Simulation summary

crystal & space group & system & functional & remark & result \\
\hline
amorphous GaZnO_x (Ga/Zn = 2/1) & - & Zn atom (bonded to 5 O; to 4 O without the defect; 3.58 Å from the defect) at an O vacancy holding two H (charge 0; as two H on metals; the missing O was bonded to 2 Ga and 1 Zn; nearest metals Ga at 1.7 Å, Zn at 1.8 Å, Ga at 2.1 Å, Ga at 3.0 Å and Ga at 3.3 Å) & r2SCAN meta-GGA & such values missed their lab check; a learned potential made the glass & ⁶⁷Zn quadrupole coupling C_Q (eQV_zz/h) 15.2 MHz; quadrupolar asymmetry parameter η_Q 0.60 \\
a-In–Ga–Zn–O with cation ratio In:Ga:Zn = 4:2:3 & - & O atom (bonded to 2 Ga and 1 Zn; 2.67 Å from the defect) at an O vacancy with one H 2.8 Å away (charge -1; as H on metal; the missing O was bonded to 3 In; the metals nearest to the vacant site are In at 1.9 Å, In at 2.0 Å, In at 2.5 Å, In at 3.1 Å and In at 3.2 Å) & LAK on r2SCAN geometries & such values missed their lab check; a learned potential made the glass; metals trap two of the electrons, and in HSE06 such forms are almost never as stable as charge +1 & nuclear quadrupole coupling constant C_Q of ¹⁷O 5.14 MHz \\
solid Ga(thd)3 & - & hypothetical molecular solid isotypic with the scandium analogue, ordered approximant of a disordered crystal, C2/c, Z(primitive) = 4 & rev-vdW-DF2 & - & mean Ga–O bond distance 1.978 Å; closest intermolecular H···H contact 2.06 Å; minimum intermolecular C–H distance 2.74 Å; closest intermolecular C···C contact 3.35 Å; minimum intermolecular Ga–C distance 4.29 Å \\
OsAl & Pm3̄m & vacancy-assisted Cu migration, substituting for Al, as a complex with a vacant Al site & optB86b-vdW on r2SCAN geometries & not checked against measurements; an upper bound; a lower path may be missing; activation energies built on it missed their lab check & activation energy for migration in three dimensions 3.12 eV; E_saddle,max (solute hops) − E_min (solute–vacancy pair) 1.21 eV \\
near-interface Si2O≡Si• center with added Br in HfO₂/Si(001) & - & in the silicon, 0.5 Å away from interface 1 with HfO₂, top (001) face & r2SCAN meta-GGA & one site in one model; the site was built around H, so may be tight; a lower structure may be missing; the passivant also bonds to other atoms; not checked against measurements & reaction energy ΔE for passivation with a reservoir of Br₂ molecules (Fermi level in the middle of the silicon band gap, negative when exothermic) -1.96 eV; E(products) − E(reactants) for passivation by HBr yielding 1/2 H₂, with ε_F at silicon midgap -1.42 eV \\
a-InGaZnO₄ (6.9 OH/nm²) & - & surface Ga atom (bonded to 3 O, and to N of the adsorbate; 1.2 Å below the adsorbate-free surface's top heavy atom) beside the adsorbed product of the step O-Ti(NMe2)3* + H2O → O-Ti(NMe2)2(OH)* + HNMe2 (earlier: Ti(NMe2)4 binds at O-H and loses NMe2 as HNMe2), adsorbed at an areal density of 0.86/nm² & HSE06 ΔSCF on r2SCAN+rVV10 geometries & its lab check passed, but had no case like this; one small patch, and a learned potential made the glass; the surface is metastable, as it has a lower form; the product may have lower forms & Ga 2p3/2 chemical shift referenced to the substrate's own Ga 2p3/2 line 0.28 eV \\
am-Ga₂O₃ & - & O atom (of a hydroxyl; neighbours Ga at 1.86 Å (which has 4 O), Ga at 1.95 Å (5 O); H at 1.009 Å; 1.01 Å from the defect) at interstitial H (charge +1; as a hydroxyl; nearest metals Ga at 2.4 Å, Ga at 2.4 Å, Ga at 2.6 Å, Ga at 2.7 Å and Ga at 3.4 Å) & r2SCAN with a full core hole & such values missed their lab check; a learned potential made the glass & O K-edge onset energy relative to that of the same atom in the defect-free cell 2.71 eV; ΔE_centroid (O K-edge XAS, relative to the same atom without the defect) 1.26 eV \\
ditungsten carbide (W₂C) & P3̄1m & vacancy-assisted Y migration, W sublattice, paired with V_W, rich limits at the elemental references or the onset of spontaneous vacancy formation, other compounds not considered & RPBE on r2SCAN geometries & the same calculation in r2SCAN missed its lab check; diffusion in real samples may be far faster & activation energy of diffusion with equilibrium vacancies, W-rich 4.21 eV; activation energy of diffusion with equilibrium vacancies, C-rich 4.16 eV \\
corundum (alumina) & - & point defect W_{Al}, μ_tot(q = +2) = 1 μB, μ_tot(q = +1) = 2 μB & DD-r2SCAN & a lower state was found; such barriers missed their lab check, and real ones can be far lower & Marcus barrier for valence-band hole capture by the +1 charge state 1.44 eV \\
adsorbate-free Rh(111) & - & band of the bend of CH bonded to two C and Rh (mixed with the C-C stretch of CH bonded to two C and Rh; the 3rd highest in wavenumber of 6 such; 2 modes per cell) at the reacting site after the step RuCp2 → Ru(C5H5)* + C5H5*, 1.0 nm² supercell & DFT (PBEsol) & such values missed their lab check in r2SCAN+rVV10; the product may have lower forms & intensity-weighted band centre (harmonic) 1016 cm-1 \\
reactant adduct in the vapor-phase protolysis step Ga(CH₃O)₂F + CH₃OH → Ga(CH₃O)₃ + HF & - & in the singlet electronic state & ωB97X-D3(BJ) & - & Ga-F bond length (bond that breaks during the reaction) 1.79 Å; MBO of the Ga–F bond that breaks in the reaction 0.91; H-O bond length (bond that breaks during the reaction) 0.97 Å; MBO of the H–O bond that breaks in the reaction 0.94; Ga–O distance (bond formed in the reaction) 2.06 Å; Ga-O MBO (bond formed on reaction) 0.42 \\
layer of atomic H on the Ni-terminated δ-Ni2Si(100) surface & - & b < a < c, H coverage 9.6 nm⁻² & RPBE on rescaled rev-vdW-DF2 geometries & the same calculation in rev-vdW-DF2 missed its lab check on pure metals; the clean slab may be magnetic; metastable, as a structure with two adatoms bonded lies lower & ΔE_ads per H atom referenced to ½ H₂(g), exothermic negative -0.10 eV \\
monoclinic hafnium oxide & - & Ti_{Hf}-Hᵢ, total magnetic moment 0 μB for q = -1 and 1 μB for q = -2, metastable configuration at q = -1 & HSE06 hybrid DFT & one charge is never the lowest (negative U); the pair isn't bound at some charges; the host also self-traps holes; such values missed their lab check & FWHM at 0 K of the luminescence from hole capture by a centre of charge -2 0.55 eV \\
amorphous Ga-Zn oxide (Ga:Zn = 5:1) & - & O atom (bonded to 3 Ga and 1 Zn; 3.02 Å from the defect) at interstitial H (charge -1; as a hydroxyl; nearest metals Ga at 2.4 Å, Zn at 2.5 Å, Zn at 2.5 Å, Ga at 2.6 Å and Ga at 2.7 Å) & r2SCAN meta-GGA & such values missed their lab check; a learned potential made the glass; metals trap two of the electrons; includes a lasting rearrangement of the glass & nuclear quadrupole coupling constant C_Q of ¹⁷O -3.09 MHz; quadrupolar asymmetry parameter η_Q 0.46 \\
reaction intermediate of RhF₆ + Zn(C₂H₅)₂ → Rh(C₂H₅)F₅ + Zn(C₂H₅)F (ligand exchange, gas phase) & - & quartet, whose only reacting bonds are the old Zn-C and the new Zn-F & PBE0-D3(BJ)//ωB97X-D3(BJ) & not checked against measurements & enthalpy change from the free reactants at 298 K -344.8 kJ/mol \\
zircon-type hafnium silicate & - & point defect Mn_{Si} & HSE06 hybrid DFT & this method missed its lab check on levels & emission bandwidth at 300 K for electron capture by a center of charge 0 0.91 eV \\
tetragonal (P42/nmc) phase of ZrO₂ doped with Sr on 6.25% of cation sites, with 3.12% of the O sites vacant for charge compensation & - & polar-phase (001) in-plane lattice, ε_∥ = 0%, this phase in its lowest-energy epitaxial orientation, single quasirandom Zr₃₀Sr₂O₆₂ supercell & HSE06 on r2SCAN+rVV10 geometries & not checked against measurements; the tetragonal cell is distorted, and is tetragonal only on average & energy of the highest filled state with respect to the polar Pca2_1 film's, with the anions as the alignment reference -0.09 eV; lowest unoccupied level relative to that of the polar Pca21 film, aligned at the anions 0.41 eV \\
HfZrO4 & Pc & W on Hf's site next to a vacancy of Zr, polar orthorhombic phase, Hf and Zr in alternate (001) planes, charge -3, spin 1/2, about C1 symmetry, nucleus: Zr with 7 O at 2.04 to 2.25 Å, 3.47 Å from the atom with the most spin & DD-PBE0 on HSE06 geometries & hardly checked against measurements for such a metal; the isotropic part lacks core polarization & ⁹¹Zr anisotropic hyperfine coupling constant b (A∥ = a + 2b) -0.69 MHz \\
t-ZrO₂ (001) slab in vacuum (P42/nmc, 2 cation layers) & - & reference cell for hkl: 3.6 × 3.6 × 5.2 Å, adsorbate loading per face: 2 H₂O per 26 Å² & LDA on r2SCAN+rVV10 geometries & not checked against measurements; it may have no barrier to the lower form; sensitive to the arrangement of H; only metastable & abs(E_vac(top face) − E_vac(bottom face)) 0.58 eV \\
gas-phase dissociation GaMe3(thf)⁻ (in loosely held pieces) → GaMe2(thf)⁻ (as loosely held pieces) + CH3 & - & thf: tetrahydrofuran & ωB97M-V//ωB97X-D3(BJ) & not checked against measurements; the ion is at best metastable; a dipole-bound anion wouldn't show in this basis & energy of dissociation at 0 K 2.04 eV \\
a-In–Ga–Zn–O with cation ratio In:Ga:Zn = 3:2:1 & - & Zn atom (bonded to 4 O at 1.88 to 2.01 Å), pristine, quenched model 3 & LAK on r2SCAN geometries & such values missed their lab check; a learned potential made the glass & ⁶⁷Zn quadrupole coupling C_Q (eQV_zz/h) -23.4 MHz \\
gallium nitride (GaN) & - & In_{Ga}-Hᵢ, total magnetic moment 1 μB for q = 0 and 0 μB for q = -1, metastable configuration at q = 0 & HSE06 + one-dimensional multiphonon theory & one charge is never the lowest (negative U); the pair isn't bound at some charges; other routes probably dominate; such values missed their lab check badly, and real capture can be far faster & hole trapping cross-section at 300 K, direct multiphonon mechanism, trap charge -1 before capture 1.7e-19 cm²; hole trapping cross-section at 150 K, direct multiphonon mechanism, trap charge -1 before capture 1.1e-19 cm²; hole trapping cross-section at 450 K, direct multiphonon mechanism, trap charge -1 before capture 4.3e-19 cm²; hole capture coefficient C_p at 300 K by direct multiphonon capture, initial charge state -1 1.7e-12 cm³/s; E_a(σ_p) near 300 K, q = -1 before capture 0.04 eV \\
AlN(101̄0) with 1 ML of OH on Al and 1 ML of H on N (1 ML = one per top-layer atom of that element) & - & surface Al atom (bonded to 3 N and O, and to F of the adsorbate; 1.6 Å below the adsorbate-free surface's top heavy atom) beside intact adsorbed WF6, adsorbed at an areal density of 1.08/nm² & r2SCAN on r2SCAN+rVV10 geometries & the surface is metastable, as it has a lower form; partly dissociated, with a bond stretched by over 18%; at best metastable, as a reacted form is lower; a bond of the surface opens & Bader effective charge of aluminum in the ground state 2.46 e; Bader charge of Al with the core hole (hole charge included) 2.80 e \\
iron adatom on zirconium (0001) & - & - & DFT (PBEsol) & the same calculation in r2SCAN+rVV10 missed its lab check on metal adatoms; functionals disagree on its spin; one such structure, met by chance & E_ads relative to the isolated atom, incorporated or surface-restructured configuration -5.987 eV \\
layered hexagonal (held flat) AlN with Mg on 25% of the cation sites and Hf on 25% of the cation sites, with the dopants filling adjacent basal planes in turn & - & unstrained Al₂₄Mg₁₂Hf₁₂N₄₈ supercell & r2SCAN meta-GGA & not checked against measurements & unit-cell edge length a 3.541 Å; cell length c 4.251 Å \\
La₂Si₂O₇ in non-crystalline form & - & reaction Si-O + HBr → Si-Br + H-O of one molecule with one Si-O bond, minimum from a search over such bonds & r2SCAN+rVV10 & barely checked against measurements; a learned potential made the glass; probably about 0.2 eV too low, to judge by coupled cluster on molecules; the search is unsure in glasses with a metal; the molecule may have easier ways to react & transition-state energy relative to the gas-phase molecule and pristine glass 1.22 eV \\
Ni(CH₂CHCH₂)(CH₂CHCH) adspecies on the Al termination of Ni₂Al₃(101̄1) & - & - & optB88-vdW//rev-vdW-DF2 & the same calculation in rev-vdW-DF2 missed its lab check & formation energy relative to Ni(s), CH₄(g) and H₂(g) 3.56 eV \\
fluorinated wurtzite ZnO(0001) (5.6 bridging F nm⁻²) & - & etch step *ZnF2 + HCl(g) → *ZnF2-Cl + H (on 1 F), where Cl is shared with Zn (HCl splitting its H-Cl bond), 1.08 nm² supercell & HSE06-D3(BJ)//r2SCAN+rVV10 & the polar slab has an unscreened field & calculated thin-slab bandgap (before the etch step, surface states included) 2.91 eV; vacuum-aligned HOMO level of the starting slab -7.64 eV; vacuum-referenced lowest unoccupied eigenvalue of the slab prior to the step -4.73 eV \\
abstraction reaction MoO₂F₂ + SiCl₃ → MoO₂F + SiCl₃F in the gas phase & - & - & PBE0-D3(BJ)//ωB97X-D3(BJ) & the same calculation in ωB97M-V missed its lab check on activation energies & activation enthalpy ΔH‡ at 298 K for the doublet pathway from isolated reactants 1.7 kJ/mol \\
am-In₂O₃ & - & In atom (bonded to 5 O; 2.82 Å from the defect) at an O vacancy with one H 3.3 Å away (charge -1; as H on metal; the missing O was bonded to 3 In; the metals nearest to the vacant site are In at 1.4 Å, In at 1.9 Å, In at 2.3 Å, In at 3.1 Å and In at 3.8 Å) & LAK on r2SCAN geometries & such values missed their lab check, which had only other elements; a learned potential made the glass; metals trap two of the electrons, and in HSE06 such forms are almost never as stable as charge +1 & indium-115 quadrupolar coupling C_Q 255 MHz \\
the reaction Ti(N(CH3)2)2(Cp)* → Ti(N(CH3)2)(Cp)* + N(CH3)2* on Si/Ti-terminated C54-TiSi2(131) (axes a < b < c) & - & - & harmonic transition-state theory on rev-vdW-DF2 & this method missed its lab check on barriers; no saddle was found on the path & log10 k_f(200 °C) in s⁻¹ 13.0; log10 k_f(300 °C) in s⁻¹ 13.1; log10 k_f(400 °C) in s⁻¹ 13.1; lg(k_rev/s⁻¹) at 300 °C, site-normalised, unit coverages 5.9 \\
bare RuO2(110) & - & ordered monolayer of the phosphonic acid C18H39O3P (R-PO(OH)2 → RPO3H* + H*, R = octadecyl, H* on a surface anion), 5.1 molecules per nm², 2 per cell & rev-vdW-DF2 & not checked against measurements; r2SCAN+rVV10's magnetism here may be an artefact; not every molecule is bonded to the surface; protons moved, so the layer isn't quite the equation's product; without spin, though the layer may be magnetic & ΔE_rxn per molecule (vs uncoated surface + gas, negative if favourable) -3.79 eV; area-normalized reaction energy with respect to the uncoated substrate and the vapor (negative values favorable) -19.3 eV/nm² \\